Computed values

* TiSi2 in Cmcm, #63, I_i migration, at rest I takes a site of Si and pushes that atom out, in the fastest direction, along [001], under 1 bar of I2, as if the solution stayed dilute and no compound formed: RPBE + harmonic transition-state theory on rescaled r²SCAN geometries and vibrations (remark: not checked against measurements; the lowest interstitial has a host atom off its site, which may take a high barrier to reach; the small cell strains the interstitial, raising its energy; the small cell strains the saddle, raising its energy; a lower path may have been missed; reaching this path from the most stable site may cost more) log₁₀[Φ/(atoms m⁻¹ s⁻¹)] at 100 °C -126.8, log₁₀[Φ/(atoms m⁻¹ s⁻¹)] at 400 °C -62.8, log₁₀[Φ/(atoms m⁻¹ s⁻¹)] at 800 °C -33.0